Computed values

formula & space group & system & theory & remark & result \\
\hline
FePd2Ni6 & C2/m & - & HSE & - & electronic density of states near the Fermi level (within about 0.2 eV) 0.301 states/eV per atom; spin polarization near EF -29.97 %; maximum local spin moment 3.563 μB \\
corundum-type Ti2O3 & R-3c & Li dopant on a Ti site (Li_Ti), site fraction 1/16 & GGA-PBEsol & - & energy of substitution 0.16 eV \\
MnFe2Al3(101) surface & P4/mmm & 10.8 Å thick film & PBEsol+DMFT & - & maximum long-time d-shell magnetic moment in the paramagnetic phase 2.678 μB; largest instantaneous d-shell magnetic moment 3.037 μB \\
Ga4PAs3 & Pm & neutral P vacancy (site 1 of 2), 32-atom cell, from the pure elements & HSE & doubtful: it includes the strain energy of another functional's geometry & E_form 3.50 eV \\
BaAu3Ge & I4mm & (100) surface, 7.1 Å film & GGA-PBEsol & - & calculated Eg 0.00 eV \\
stannite Cu2HgGeS4 & I-42m & Mn dopant on a Cu site (Mn_Cu), site fraction 1/8 & HSE & doubtful: it includes the strain energy of another functional's geometry & energy of substitution -0.07 eV \\
CdMg2HgS3Se & Amm2 & - & PET-OMat-S+D3(BJ) (machine-learned potential) & - & enthalpy of formation -0.91 eV/atom \\
Pd3NiSb8 & R-3 & - & r²SCAN+SOC & - & electronic density of states near the Fermi level (within about 0.4 eV) 0.329 states/eV per atom \\
Ca2Cu3Zn & P63/mmc & (10-10) surface, 13.8 Å film & WC & doubtful: it includes the strain energy of another functional's geometry & specific surface energy 1.04 J/m² \\
NbPd2(010) surface & Immm & 11.7 Å thick film & r²SCAN & - & electronic density of states near the Fermi level (within about 0.2 eV) 0.829 states/eV per atom \\
La5Ir2Sn & Fmmm & - & N12 & - & electronic density of states near the Fermi level (within about 0.4 eV) 1.085 states/eV per atom \\
Zr2Ni4InGa(10-10) surface & P-3m1 & 10.8 Å thick film & vdW-DF2 & doubtful: it includes the strain energy of another functional's geometry & specific surface energy 1.57 J/m² \\
V9W2 & C2/m & - & PET-OMat-S (machine-learned potential) & - & B0 186 GPa \\
BaFeN3 & C2/m & (010) surface, 6.6 Å film & GGA-PBEsol & - & calculated Eg 0.00 eV \\
Hf3NbMo2N6 & R3 & - & optB88-vdW & - & electronic density of states near the Fermi level (within about 0.4 eV) 0.292 states/eV per atom \\
VCo3(0001) surface & R-3m & 19.9 Å thick film & r²SCAN & doubtful & specific surface energy 1.57 J/m² \\
Sr2Au4AlSn3 & P-4m2 & neutral Sr vacancy (V_Sr), 30-atom supercell, elemental reference states & SevenNet-l3i5 (machine-learned potential) & - & E_form 2.63 eV \\
W4Mo3 & C2/m & neutral W vacancy (V_W) (next to 3 Mo and 5 W), 28-atom simulation cell & GGA-PBEsol & - & electronic density of states near the Fermi level (within about 0.4 eV) 0.547 states/eV per atom \\
Ga3AlN3As & Pm & neutral Ga vacancy (site 1 of 6), 32-atom cell, from the pure elements & HSE & doubtful: it includes the strain energy of another functional's geometry & E_form 2.08 eV \\
V3SiC & Pnma & neutral C vacancy (Vac_C), 40-atom simulation cell & r²SCAN+D3(BJ)-ATM & - & electronic density of states near the Fermi level (within about 0.4 eV) 0.601 states/eV per atom \\
HfV3In2C2(11-20) surface & P3m1 & 4.6 Å thick film & r²SCAN & - & workfunction 3.88 eV \\
Hf5C4N & I4/m & (110) surface, 10.3 Å film & HSE & - & electronic density of states near the Fermi level (within about 0.2 eV) 0.122 states/eV per atom \\
BaPb7Si4O16 & Pm & - & r²SCAN & - & enthalpy of formation -2.23 eV/atom \\
Ta2Mo2C3(001) surface & C2/m & 5.2 Å thick film & GGA-PBEsol & - & workfunction 4.04 eV \\